Q: What does DD-r²SCANH give for NaHPO3F (space group Cc)?
A: The calculated VBM–CBM gap is 10.6 eV.

Task: estimate the PBE0 result for lanthanum lutetium oxide (LaLuO3) (space group R3c).
Answer: calculated lowest direct bandgap 6.62 eV and D_calc 7.96 g/cc
As measured, LaLuO3 (perovskite, Pnma) has an optical gap of 5.6 eV.

Q: What does r²SCAN+rVV10 give for RbLuHf2O6 (space group Ima2)?
A: The enthalpy of formation is -3.5 eV atom⁻¹.

Q: What does the learned potential PET-OMATPES give for Fe2Cr3O12 (space group R32)?
A: The ΔE_MLIP (lowest alternative structure found minus the crystal, each at its MLIP-relaxed geometry) is 56 meV/atom.